Calculated properties

According to r2SCAN+rVV10, a freestanding (210)-oriented antipolar Pbca HfO2 thin film with a thickness of 7 cation layers (indexed with a = 10.0 Å, b = 5.2 Å, c = 5.0 Å, no adsorbates) (remark: not checked against measurements) has a mean bond length in cation layer 1 (counted from the face with the higher vacuum level) of 2.039 Å, a mean bond length in cation layer 2 (counted from the face with the higher vacuum level) of 2.135 Å, a mean bond length in cation layer 3 (counted from the face with the higher vacuum level) of 2.133 Å, a mean bond length in cation layer 4 (counted from the face with the higher vacuum level) of 2.133 Å, a mean bond length in cation layer 5 (counted from the face with the higher vacuum level) of 2.128 Å and a mean bond length in cation layer 6 (counted from the face with the higher vacuum level) of 2.128 Å. At the r2SCAN+rVV10 level, a free-standing (111) film of 5 cation layers cut from polar orthorhombic (Pca21) ZrO2 (polar axis c, at -1.5% biaxial strain, with 1 × (OH⁻ added on the positive face and H⁺ added on the negative face) per 44 Å² cell) (remark: not checked against measurements) shows a mean bond length in cation layer 1 (counted from the polarization's positive face) of 2.140 Å, a mean bond length in cation layer 2 (counted from the polarization's positive face) of 2.138 Å, a mean bond length in cation layer 3 (counted from the polarization's positive face) of 2.138 Å, a mean bond length in cation layer 4 (counted from the polarization's positive face) of 2.137 Å and a mean bond length in cation layer 5 (counted from the polarization's positive face) of 2.115 Å. At the r2SCAN+rVV10 level, a free-standing (-111) film of 5 cation layers cut from monoclinic (P21/c) Hf0.5Zr0.5O2 (Hf and Zr in alternate planes, with 4 HF taken up on each face per 44 Å² cell) (remark: not checked against measurements; sensitive to the arrangement of H) shows a mean bond length in cation layer 1 (counted from the face with the higher vacuum level) of 2.133 Å, a mean bond length in cation layer 2 (counted from the face with the higher vacuum level) of 2.133 Å, a mean bond length in cation layer 3 (counted from the face with the higher vacuum level) of 2.133 Å, a mean bond length in cation layer 4 (counted from the face with the higher vacuum level) of 2.132 Å and a mean bond length in cation layer 5 (counted from the face with the higher vacuum level) of 2.132 Å.